Computed values

Crystal & Space group & System & Theory & Remark & Result \\
\hline
tetragonal Fe$_2$Co$_3$Pt$_5$ intermetallic & P4/mmm & Ir at the Pt position (site 1 of 3), 20% Ir & LDA & - & near-Fermi-level density of states (DOS, window half-width ≈ 0.4 eV) 1.218 states/eV per atom; spin polarization ratio near the Fermi energy -20.81 %; total magnetic moment per cell 9.907 μB; maximum atom-resolved spin moment 2.720 μB \\
W4Mo3C7 & P-6m2 & Hf substituting for W (site 2 of 2), 8.33% Hf & WC & - & near-Fermi-level density of states (DOS, window half-width ≈ 0.4 eV) 0.252 states/eV per atom \\
tetragonal yttrium scandium zirconium antimonide (YSc$_2$ZrSb$_2$) & I4mm & - & r2SCAN & - & near-Fermi-level density of states (DOS, window half-width ≈ 0.4 eV) 0.937 states/eV per atom \\
tetragonal Ca$_2$Pt$_3$CuAl$_4$ intermetallic & P-4m2 & neutral antisite Ca on the Pt sublattice (5-fold site), 30-atom cell & PBEsol & doubtful: it relaxed to a cell whose proportions differ from the given one's by over 8% & near-Fermi-level density of states (DOS, window half-width ≈ 0.4 eV) 0.505 states/eV per atom \\
tetragonal palladium mercury phosphide (Pd$_5$HgP) & P4/mmm & Zn at the Hg position, 1 in 4 & LDA & - & near-Fermi-level density of states (DOS, window half-width ≈ 0.4 eV) 0.421 states/eV per atom \\
anti-CdI2-type Ti$_2$O & - & N at the O position, 11.1% N & HISS & - & near-Fermi-level density of states (DOS, window half-width ≈ 0.4 eV) 0.216 states/eV per atom \\
trigonal In$_2$PSb & P3m1 & S at the P position, 1 in 9 & PBEsol & - & near-Fermi-level density of states (DOS, window half-width ≈ 0.4 eV) 0.142 states/eV per atom \\
monoclinic zirconium titanium telluride (ZrTiTe$_4$) & P2/m & neutral antisite Te on the Ti sublattice, 24-atom cell & rVV10 & - & near-Fermi-level density of states (DOS, window half-width ≈ 0.4 eV) 0.465 states/eV per atom \\
B6N3P2As & P3m1 & neutral As vacancy, 48-atom cell & LDA & - & near-Fermi-level density of states (DOS, window half-width ≈ 0.4 eV) 0.085 states/eV per atom \\
trigonal hafnium chromium aluminum germanide (Hf$_3$CrAl$_3$Ge$_2$) & P31m & - & SCAN+rVV10 & - & near-Fermi-level density of states (DOS, window half-width ≈ 0.4 eV) 0.429 states/eV per atom \\
triclinic TaMoS$_3$Se & P1 & - & vdW-DF3-opt1 & - & near-Fermi-level density of states (DOS, window half-width ≈ 0.4 eV) 0.530 states/eV per atom \\
tetragonal Y$_5$Sn$_3$ intermetallic & I4/mcm & - & LDA & - & near-Fermi-level density of states (DOS, window half-width ≈ 0.4 eV) 1.062 states/eV per atom \\
tetragonal RhPt$_3$Zn$_4$ intermetallic & P4/mmm & Pd at the Pt position (site 2 of 3), 16.7% Pd & OFR2 & - & near-Fermi-level density of states (DOS, window half-width ≈ 0.4 eV) 0.255 states/eV per atom \\
trigonal MnIr$_3$Al$_2$ intermetallic & P-3m1 & - & r²SCAN+rVV10 & - & near-Fermi-level density of states (DOS, window half-width ≈ 0.4 eV) 0.307 states/eV per atom; spin polarization ratio near the Fermi energy 60.50 %; maximum atom-resolved spin moment 3.781 μB \\
ScHfN2 & P4/mmm & Ti substituting for Hf, 1 in 8 & HSE06 & - & near-Fermi-level density of states (DOS, window half-width ≈ 0.4 eV) 0.192 states/eV per atom \\
Hf4CoAg & P4/mmm & - & r2SCAN & - & near-Fermi-level density of states (DOS, window half-width ≈ 0.4 eV) 0.631 states/eV per atom; spin polarization ratio near the Fermi energy -3.45 %; maximum atom-resolved spin moment 1.406 μB \\
tetragonal TiAl$_3$ intermetallic & I4/mmm & Mg at the Ti position (site 1 of 2), 25% Mg & HISS & - & near-Fermi-level density of states (DOS, window half-width ≈ 0.4 eV) 0.323 states/eV per atom \\
tetragonal LaYPd$_2$ intermetallic & P4/mmm & Pt at the Pd position, 1 in 16 & PBEsol & - & near-Fermi-level density of states (DOS, window half-width ≈ 0.4 eV) 0.789 states/eV per atom \\
hexagonal Zr$_4$InC$_2$Se & P-6m2 & - & HSEsol & - & near-Fermi-level density of states (DOS, window half-width ≈ 0.4 eV) 0.188 states/eV per atom \\
Ba5Al5P & P-6m2 & Y substituting for Ba (9-fold site), 1 in 15 & rev-vdW-DF2 & - & near-Fermi-level density of states (DOS, window half-width ≈ 0.4 eV) 0.443 states/eV per atom \\
Pt2B & P63/mmc & Cd substituting for Pt, 1 in 16 & PBEsol & - & near-Fermi-level density of states (DOS, window half-width ≈ 0.4 eV) 0.435 states/eV per atom \\
tetragonal Sr$_2$Au$_4$AgSn$_3$ intermetallic & P-4m2 & - & LDA & - & near-Fermi-level density of states (DOS, window half-width ≈ 0.4 eV) 0.398 states/eV per atom \\
monoclinic Pt$_3$Al$_4$ intermetallic & C2/m & - & GAM & - & near-Fermi-level density of states (DOS, window half-width ≈ 0.4 eV) 0.323 states/eV per atom \\
tetragonal TiNb$_3$ intermetallic & P4/mmm & Sc at the Nb position (next to 4 Nb and 4 Ti), 16.7% Sc & PBEsol & - & near-Fermi-level density of states (DOS, window half-width ≈ 0.4 eV) 1.485 states/eV per atom \\
tetragonal YPt$_2$Pd intermetallic & P4/mmm & Al at the Pt position, 1 in 16 & r²SCAN+rVV10 & - & near-Fermi-level density of states (DOS, window half-width ≈ 0.4 eV) 0.426 states/eV per atom \\
Si4C & Imm2 & neutral Cu interstitial, 30-atom cell & HSE06 & - & near-Fermi-level density of states (DOS, window half-width ≈ 0.4 eV) 0.088 states/eV per atom \\
monoclinic Ta$_4$Se$_3$S$_5$ & Cm & - & r²SCAN+D3(BJ) & - & near-Fermi-level density of states (DOS, window half-width ≈ 0.4 eV) 0.439 states/eV per atom; G$_{VRH}$ 25.07 GPa; modulus of elasticity (Hill average) 63.41 GPa; TaSe$_2$–TaS$_2$ mixing energy (R-3m endmembers as reference) 0.277 meV/atom; Poisson's ratio (Voigt–Reuss–Hill average) 0.265 \\
Ca2MgCu3Sn4 & C222 & Li substituting for Ca, 1 in 6 & HSE03 & doubtful: this method may have relaxed the cell to another structure than the given one & near-Fermi-level density of states (DOS, window half-width ≈ 0.4 eV) 0.313 states/eV per atom \\
BaVNiAs2 & I-4m2 & Co substituting for Ni, 1 in 5 & BEEF-vdW & - & near-Fermi-level density of states (DOS, window half-width ≈ 0.4 eV) 0.616 states/eV per atom; spin polarization ratio near the Fermi energy 26.34 %; total magnetic moment per cell 6.362 μB; maximum atom-resolved spin moment 1.274 μB \\
WC-type MoN & P-6m2 & Sb substituting for Mo, 25% Sb & mTASK & - & near-Fermi-level density of states (DOS, window half-width ≈ 0.4 eV) 0.377 states/eV per atom \\
hexagonal strontium nickel sulfide (SrNiS$_3$) & P6$_3$/mmc & - & r2SCAN & - & near-Fermi-level density of states (DOS, window half-width ≈ 0.4 eV) 0.392 states/eV per atom \\
TaW2Sn & Ama2 & - & r²SCAN-L & - & near-Fermi-level density of states (DOS, window half-width ≈ 0.4 eV) 0.445 states/eV per atom; W$_3$Sn–Ta$_3$Sn mixing energy (Pm-3n endmembers as reference) -71.22 meV/atom \\